DFT results

crystal, space group, system, experiment, functional, remark, result
Bi1 O2, Pnna, -, -, r2SCAN, has imaginary modes, frequency of the most unstable phonon mode -19 cm⁻¹; ω_max 678 cm⁻¹
Ge1 La1 Ru1, P4/nmm, -, -, r2SCAN, -, plasma energy ħω_p along a 3.1 eV; plasma frequency ω_p along c 3.6 eV
ordered Ga0.5Al0.5O, R-3m, -, -, r²SCAN + spin-orbit coupling, "The undoped crystal's own electrons and holes change the coefficient by 10 μV/K or more up to 10¹⁹ per cm³ at 300 K, up to 10²⁰ at 600 K and up to 10²⁰ at 900 K, and the second set's often at heavier doping and lower temperature too. Those values hang on the overlap, and on giving electrons and holes the same relaxation time. r2SCAN can close a real gap. HSE06 gives these bands a gap of 0.08 eV", "intrinsic charge-carrier density (n_i, 300 K) 1.9e+19 cm⁻³; intrinsic charge-carrier density (n_i, 600 K) 4e+19 cm⁻³; intrinsic charge-carrier density (n_i, 900 K) 6.9e+19 cm⁻³"
Ge1 Se2, Fdd2, -, "Ge1 Se2 (amorphous): linear thermal expansion coefficient 15.7 10⁻⁶/K, linear thermal expansion coefficient 16 10⁻⁶/K (300 to 500 K, glass, below Tg)", r²SCAN+rVV10, -, coefficient of thermal expansion (CTE) in the a direction at 300 K 11.4 ppm/K; coefficient of linear thermal expansion (CLTE) parallel to b at 300 K 9.2 ppm/K; linear thermal expansion coefficient along the c axis at 300 K 14.4 ppm/K
Ag2 Si1 Te3, Cc, -, -, r²SCAN and r²SCAN+rVV10, -, refractive index for light polarized at θ = 75° from z and φ = 0° from x 3.149; refractive index for light polarized along the b axis 3.290; refractive index n_c (E ∥ c) 3.408
Ca3GeO, Pnma, -, -, r²SCAN + spin-orbit coupling, "The undoped crystal's own electrons and holes change the coefficient by 10 μV/K or more up to 10¹⁸ per cm³ at 600 K and up to 10¹⁹ at 900 K, and the second set's often at heavier doping and lower temperature too. Those values hang on the gap, and on giving electrons and holes the same relaxation time. r2SCAN usually makes a gap too narrow. HSE06 gives these bands a gap of 0.65 eV", "intrinsic charge-carrier density (n_i, 300 K) 2.4e+15 cm⁻³; intrinsic charge-carrier density (n_i, 600 K) 3.9e+17 cm⁻³; intrinsic charge-carrier density (n_i, 900 K) 3.1e+18 cm⁻³"
As4 Be1 Mg1 Sn2, I-4, at a temperature of 300 K, -, r²SCAN+rVV10, -, lattice thermal conductivity 16 W/(m K); κ_lat without phonon-isotope scattering 17 W/(m K); lattice thermal conductivity κ_L for 100 nm grains 5.9 W/(m K); lattice component of thermal diffusivity 10 mm²/s; constant-volume volumetric heat capacity ρc_v 1.53 MJ/(m³ K); heat-capacity-weighted anharmonic linewidth (% of frequency) 0.57
Ge5 Rh9 Y4, R-3m, -, -, r2SCAN, -, superconducting energy gap 0.13 meV; relative variation of the superconducting energy gap Δ 69 %; London penetration depth λ_L 70 nm; coherence length 420 nm; electronic specific heat coefficient γ including electron-phonon enhancement 31 mJ/(K² mol of formula units); N_↑(E_F) + N_↓(E_F) 0.49 per eV per atom
As1 Rh1 S1, Pca21, -, -, HSE06 + spin-orbit coupling, -, intrinsic a-axis conductivity per unit relaxation time (σ_a/τ) at T = 900 K 0.00020 ×10¹⁸ per Ω m s; intrinsic electrical conductivity in the b direction divided by the relaxation time at 900 K 0.00022 ×10¹⁸ per Ω m s; c-axis electrical conductivity per relaxation time σ/τ of the undoped material at 900 K 0.00023 ×10¹⁸ per Ω m s
O9 P2 Sr2 Ti1, Cc, at a temperature of 300 K, -, r2SCAN, -, frequency ω at which the normalized cumulative κ_L reaches 50% 66 cm⁻¹; frequency ω at which the normalized cumulative κ_L reaches 90% 543 cm⁻¹
Ca2 O6 Sb1 Y1, Pc, -, -, r2SCAN, -, "highest electromechanical coupling k² in the thickness-shear mode 3.8 %; largest thin-film piezoelectric coefficient e_31,f 1.63 C m⁻²; largest energy harvesting figure of merit e_31,f²/ε 8.6 GPa"
Co5 Ni1 S8, F-43m, at a temperature of 600 K, -, r2SCAN, -, median mean free path (MFP) of heat-conducting phonons 38 nm; median group speed of heat-conducting phonon modes 3.2 km s⁻¹; median lifetime of heat-carrying phonons 10 ps
IrBr3, C2/m, -, -, r²SCAN+rVV10, -, calculated minimum direct band gap with spin-orbit coupling 1.75 eV
FeGa2S4, I-42m, -, -, r2SCAN, -, per cent change in a-axis length for a unit-cell volume change of 1 per cent 0.29; linear strain along c (%) per 1% increase in volume 0.41
Ca2 Mo3 O8, P63mc, -, -, r²SCAN+U and HSE06, -, single-crystal elastic constant C11 224 GPa; single-crystal elastic constant C12 132 GPa; single-crystal elastic constant C13 87.8 GPa; single-crystal elastic constant C33 123 GPa; single-crystal elastic constant C44 29.2 GPa
F3 S1 V1, P21/c, -, -, r²SCAN+U, -, V/N 14.8 Å^3/atom